Computed values

DFT (r2SCAN) predicts that cleavage on the (110) plane of Ru (space group Fm-3m) (cut between atomic planes 1.34 Å apart) has an unrelaxed E$_{sep}$ (opening δ = 1.05 Å) of 3.297 J/m², an unrelaxed E$_{sep}$ (opening δ = 1.4 Å) of 4.273 J/m², an unrelaxed E$_{sep}$ (opening δ = 1.9 Å) of 5.265 J/m², an unrelaxed E$_{sep}$ (opening δ = 2.6 Å) of 6.022 J/m², an unrelaxed E$_{sep}$ (opening δ = 3.6 Å) of 6.410 J/m² and an energy per unit area to pull the two halves far apart without relaxation of 6.542 J/m².